| formula | space group | functional | volume [Å3/atom] |
|---|---|---|---|
| Co2NiRuSi8 | Pmm2 | r2SCAN | 13 |